crystal  space group  method  nearest neighbours (Mo–I) [Å]  nearest neighbours (Tl–I) [Å]
rhombohedral MoTl$_{2}$I$_{6}$  R-3  r²SCAN+U+rVV10  2.82  3.34